Simulation summary

At the r²SCAN+rVV10 level, HfZr2Ru3 (P4/mmm) (-4.5% uniaxial strain along [001], other dimensions held) shows a calculated bandgap of 0.00 eV.
At the HSE06 level, InGaPAs (R3m) (biaxially strained by -4.5% in the (0001) plane) shows a calculated bandgap of 0.80 eV.
According to HSE06, Cr₃C (Immm) has a calculated bandgap of 0.00 eV.
According to LAK, CaLuS₂ (P4/mmm) has a calculated bandgap of 0.00 eV.
According to LDA, Cu₅ZnAl₂ (Cmmm) has a calculated bandgap of 0.00 eV.
According to HSE06+D3, LuAlCl6 (C2) has a calculated bandgap of 6.19 eV.
According to rSCAN, BaCa₂P₂ (P3̄m1) has a calculated bandgap of 1.78 eV.
At the PBEsol level, L12 ZrAl3 (Pm-3m) (at 6 GPa) shows a calculated bandgap of 0.00 eV. In experiments on ZrAl3 (tetragonal, I4/mmm) at ambient pressure, the band gap is 0 eV (a metal, no gap).
At the HSE06 level, L21 GdPd₂In (biaxially strained by +2% in the (001) plane, cell otherwise fixed) shows a calculated bandgap of 0.00 eV.
According to DD-PBE0, LuScTa₂O₈ (P2) has a calculated bandgap of 6.07 eV.
According to r²SCAN, Pb6CdSTe6 (R3m) (+0.75% biaxial strain in the (0001) plane) has a calculated bandgap of 0.88 eV.
According to HSE06, MgLaAgSi₂ (I4̄m2) has a calculated bandgap of 0.00 eV.
According to HISS, SrRu₂GeAs (I4mm) (biaxially strained by +3% in the (001) plane) has a calculated bandgap of 0.00 eV.
According to MS2, half-Heusler ZrPtSn has a calculated bandgap of 1.01 eV.
At the PBE0 level, Ga₅Al₂P₃Sb₄ (R3m) (at 3 GPa) shows a calculated bandgap of 0.86 eV.
At the HISS level, HfTiSe₂Te₂ (Pm) (biaxially strained by +1.5% in the (100) plane) (remark: doubtful) shows a calculated bandgap of 0.29 eV.
At the optPBE-vdW level, HfSi₂GeO₈ (Cmm2) shows a calculated bandgap of 2.48 eV.
At the PBEsol level, Au3Sn (Pmmn) shows a calculated bandgap of 0.00 eV.
At the HSE06 level, red copper oxide (Pn3̄m) shows a calculated bandgap of 1.96 eV. Experiment gives Cu2O (Pn-3m) a band gap of 2.2 eV (0 K).
According to HSE06, Ti₂VZn (Cmmm) has a calculated bandgap of 0.00 eV.
At the CAM-B3LYP level, Cd₅ZnS₄Te₂ (Cm) shows a calculated bandgap of 3.77 eV.
At the HSEsol level, Cu3In (Pm-3m) shows a calculated bandgap of 0.00 eV.
At the HSE12s level, Al₅N₂P₂Sb (R3m) (+1.5% uniaxial strain parallel to [112̄0]) shows a calculated bandgap of 0.00 eV.
According to HSE06, VMo₃Ru₄ (P6̄m2) has a calculated bandgap of 0.00 eV.
According to DD-RSH-CAM, POBr (P4/nmm) has a calculated bandgap of 1.60 eV.
At the GW (G0W0@HSE06) level, NaTlIn2Cl4 (P2/m) shows a calculated bandgap of 2.86 eV.
According to HSE06, CePtIn₃ (I4mm) has a calculated bandgap of 0.00 eV.
According to OFR2, Ag2Zn3Al3 (R32) has a calculated bandgap of 0.00 eV.
At the HISS level, Nb₂Mn (I4/mcm) shows a calculated bandgap of 0.00 eV.
According to LDA (VWN), Ti₂CuAl₃ (Cmmm) has a calculated bandgap of 0.00 eV.
According to r²SCAN, TiVCo₂Bi₂ (P4̄m2) (remark: doubtful) has a calculated bandgap of 0.00 eV.
At the PBEsol+SOC level, Au2TiAl (P4/mmm) shows a calculated bandgap of 0.00 eV.